{"formula": "RhCu3Al6", "sg": "P3m1, no. 156", "case": "indium-for-aluminum substitution (site 1 of 6), sublattice concentration 1/18", "xc": "r2SCAN+SOC", "mean density of states in a window of roughly ±0.4 eV centred on E_F [states/eV per atom]": 0.180}
{"formula": "LaPt3Al2", "sg": "P6/mmm, no. 191", "case": "tin-for-aluminum substitution, sublattice concentration 1/12", "xc": "BEEF-vdW", "mean density of states in a window of roughly ±0.4 eV centred on E_F [states/eV per atom]": 0.417}
{"formula": "TiNbMnRu", "sg": "P4mm", "case": "V substituting for Mn, 1 in 8", "xc": "DFT (PBEsol)", "mean density of states in a window of roughly ±0.4 eV centred on E_F [states/eV per atom]": 0.507}
{"formula": "Ca2Ag2Al3", "sg": "C2/m", "case": "Zn substituting for Ag, 1 in 12", "xc": "r2SCAN meta-GGA", "mean density of states in a window of roughly ±0.4 eV centred on E_F [states/eV per atom]": 0.438}
{"formula": "LaInAl", "sg": "Pnma, no. 62", "case": "thallium-for-indium substitution, x_Tl = 12.5%", "xc": "DFT (PBEsol)", "mean density of states in a window of roughly ±0.4 eV centred on E_F [states/eV per atom]": 0.687}
{"formula": "Zr3Ti3Au2", "sg": "Pmm2", "case": "neutral Ti-on-Zr antisite (site 1 of 2), 32-atom cell", "xc": "vdW-DF3-opt2", "mean density of states in a window of roughly ±0.4 eV centred on E_F [states/eV per atom]": 1.149}
{"formula": "Ta2Fe7NiRh2", "sg": "Cmm2, no. 35", "case": "closely spaced dopants", "xc": "HSE12s", "mean density of states in a window of roughly ±0.4 eV centred on E_F [states/eV per atom]": 0.409, "spin polarization ratio near the Fermi energy [%]": -44.11, "total spin magnetic moment of the cell [Bohr magnetons]": 43.62, "maximum site-projected spin moment [Bohr magnetons]": 3.304}
{"formula": "CaLa3Se4", "sg": "Cmmm, no. 65", "case": "neutral selenium-site vacancy (next to 1 Ca and 5 La), 32-atom simulation cell", "xc": "DFT (PBEsol)", "mean density of states in a window of roughly ±0.4 eV centred on E_F [states/eV per atom]": 0.551}
{"formula": "CaPtAs", "sg": "I41md, no. 109", "case": "silicon-for-arsenic substitution (site 1 of 3), x_Si = 16.7%", "xc": "mBEEF", "mean density of states in a window of roughly ±0.4 eV centred on E_F [states/eV per atom]": 0.403}
{"formula": "Ni5GaBi", "sg": "P4/mmm, no. 123", "case": "neutral antisite nickel on the gallium sublattice, 28-atom simulation cell", "xc": "r2SCAN+rVV10", "mean density of states in a window of roughly ±0.4 eV centred on E_F [states/eV per atom]": 0.778, "spin polarization ratio near the Fermi energy [%]": -32.65, "total spin magnetic moment of the cell [Bohr magnetons]": 4.252, "maximum site-projected spin moment [Bohr magnetons]": 0.851}
{"formula": "Hf2NbSb", "sg": "P4/mmm, no. 123", "xc": "DFT (PBEsol)", "mean density of states in a window of roughly ±0.4 eV centred on E_F [states/eV per atom]": 0.668}
{"formula": "RhAgCu5Ta", "sg": "P4/mmm", "xc": "r2SCAN-L", "remark": "doubtful: the cells may differ in a second way, such as a distortion that only some of them made, so their differences needn't come from the stated change", "mean density of states in a window of roughly ±0.4 eV centred on E_F [states/eV per atom]": 0.671}